monoclinic hafnium oxide, Y–Al defect pair (YHf–AlHf)
functional: PBE0
E$_{b}$ (energy released on pairing) for (Al$_\text{Hf}$-Y$_\text{Hf}$)′′ from Al$_\text{Hf}$′ + Y$_\text{Hf}$′: 0.08 eV

beta-Ga2O3 (C2/m), F on O's site next to Si on Ga's site
functional: PBE0
E$_{b}$ (energy released on pairing) for (F$_\text{O}$-Si$_\text{Ga}$)$^{••}$ from F$_\text{O}^{•}$ + Si$_\text{Ga}^{•}$: -0.73 eV

monoclinic InGaZnO$_{4}$ (IGZO) (P2/m, #10), vacancy–Sn defect pair (VIn–SnIn), alloy with ordered site occupancy
functional: hybrid DFT (HSE06)
E$_{b}$ (energy released on pairing) for Fermi energy at mid-gap: 1.22 eV
E$_{b}$ (energy released on pairing) for Fermi energy at the conduction band edge: 1.22 eV

cubic MgO (magnesium oxide) (Fm-3m, #225), Na–B defect pair (NaMg–BMg)
functional: PBE0
E$_{b}$ (energy released on pairing) for (B$_\text{Mg}$-Na$_\text{Mg}$)$^{•}$ from B$_\text{Mg}^{•}$ + Na$_\text{Mg}^{×}$: 0.88 eV
E$_{b}$ (energy released on pairing) for (B$_\text{Mg}$-Na$_\text{Mg}$)$^{×}$ from B$_\text{Mg}^{•}$ + Na$_\text{Mg}$′: 0.83 eV
E$_{b}$ (energy released on pairing) for (B$_\text{Mg}$-Na$_\text{Mg}$)′ from B$_\text{Mg}^{×}$ + Na$_\text{Mg}$′: 0.17 eV
E$_{b}$ (energy released on pairing) for (B$_\text{Mg}$-Na$_\text{Mg}$)′′ from B$_\text{Mg}$′ + Na$_\text{Mg}$′: -0.03 eV

cubic indium phosphide (F-43m, #216), Si–N defect pair (SiIn–NP)
functional: DFT (r2SCAN)
E$_{b}$ (energy released on pairing) for (N$_\text{P}$-Si$_\text{In}$)$^{•}$ from N$_\text{P}^{×}$ + Si$_\text{In}^{•}$: -0.02 eV

zinc-blende GaSb (F-43m), Ga on Sb's site next to a vacancy of Sb
functional: hybrid DFT (HSE06)
remark: Ga_Sb–v_Sb can rearrange into a lower defect; v_Sb can rearrange into a lower defect
E$_{b}$ (energy released on pairing) for Fermi energy at mid-gap: 0.67 eV

wurtzite aluminum nitride (P6$_{3}$mc, #186), S–B defect pair (SN–BAl)
functional: hybrid DFT (HSE06)
E$_{b}$ (energy released on pairing) for Fermi energy at the valence band edge: 0.56 eV
E$_{b}$ (energy released on pairing) for Fermi energy at mid-gap: 1.10 eV
E$_{b}$ (energy released on pairing) for Fermi energy at the conduction band edge: 1.74 eV
E$_{b}$ (energy released on pairing) for neutral pair from neutral constituents: 1.24 eV

rutile SnO2 (P42/mnm), F on O's site next to Zn on Sn's site
functional: DFT (r2SCAN)
E$_{b}$ (energy released on pairing) for (F$_\text{O}$-Zn$_\text{Sn}$)$^{×}$ from F$_\text{O}^{•}$ + Zn$_\text{Sn}$′: 1.05 eV
E$_{b}$ (energy released on pairing) for (F$_\text{O}$-Zn$_\text{Sn}$)′ from F$_\text{O}^{•}$ + Zn$_\text{Sn}$′′: 1.46 eV